Simulation summary

The initial uptake of bis(ethylcyclopentadienyl)ruthenium after the inhibitor acetylacetone (enol) (100 Pa; a full layer wherever it stays) on bare TiN(100) versus amorphous Si3N4 with 4.3 NH2 and 4.3 NH per nm² (precursor at 10 Pa) was studied in transition-state theory on optB88-vdW//r2SCAN+rVV10 (no better than guessing on published processes) (remark: r2SCAN+rVV10 missed its lab check on sticking probabilities; first steps on ideal surfaces, not a film's selectivity; one patch of a glass that a learned potential made; the slab has a lower form; this approach missed its lab check on selectivity; uptake on Si3N4 is rough; uptake on TiN(100) is rough), where its log10 of the uptake rate on TiN(100) over that on Si3N4 (150 °C) equals -18.7, its log10 of the uptake rate on TiN(100) over that on Si3N4 (250 °C) equals -15.1 and its log10 of the uptake rate on TiN(100) over that on Si3N4 (350 °C) equals -12.6.